Simulation summary

compound & symmetry & theory & average volume per atom [Å³/atom] \\
\hline
TiIr6Rh & Fm-3m & MS-B86bl & 14.0 \\